Ca3Ni2Ga3 (P-1) by r2SCAN+rVV10 → mean density of states in a window of roughly ±0.4 eV centred on E_F 0.476 states/eV per atom
ordered SnSe0.25Te0.75 (Cmmm, no. 65), As at the Se position, site fraction 1/4 by PBEsol (remark: doubtful) → substitution energy E_sub 0.85 eV